DFT results

r²SCAN on r²SCAN+rVV10 geometries gives intact adsorbed (1,3-cyclohexadiene)(methylcyclopentadienyl)iridium on Ir(111)-(2×2)-O (θ = 1/4, fcc sites) (surface coverage 0.98 nm⁻²) a work function with the adsorbate of 3.59 eV. r²SCAN on r²SCAN+rVV10 geometries predicts that the adsorbed product of the step Ti(NMe2)3* → Ti(NMe2)2* + NMe2* (earlier: Ti(NMe2)4 dissociates at its bond to NMe2) on clean Ru(0001) (surface coverage 0.99 nm⁻²) (remark: the product may have lower forms) has a work function with the adsorbate of 3.20 eV. r²SCAN on r²SCAN+rVV10 geometries predicts that reacted ZnEt2 (split into C2H5Zn (on Mo) and C2H5 (on Mo)) on Mo(110), with half a layer of O in threefold hollows (2×1) (coverage 0.89 per nm²) (remark: other products may be lower) has a work function with the adsorbate of 4.72 eV.